crystal  symmetry  case  functional  remark  result
RbMg4P2As  P4/mmm  +3.6% uniaxial strain along [100]  PBEsol+D3(BJ)  -  strain-induced change in total energy 8.322 meV per atom; uniaxial normal stress (compression negative) 3.132 GPa
ordered In₀.₂₅Ga₀.₇₅P₀.₇₅Sb₀.₂₅  No. 6  +2.25% shear deformation between [010] and [100]  r²SCAN  -  strain-induced change in total energy 1.569 meV per atom; shear stress 0.944 GPa
ordered Si₀.₅Sn₀.₅  No. 187  biaxially strained by +1.6% in the (0001) plane, cell otherwise fixed  PBEsol  -  strain-induced change in total energy 6.128 meV per atom; average in-plane stress (tensile positive) 2.205 GPa
fct FePt  -  +3% uniaxial strain parallel to [100]  AM05  doubtful  strain-induced change in total energy 11.41 meV per atom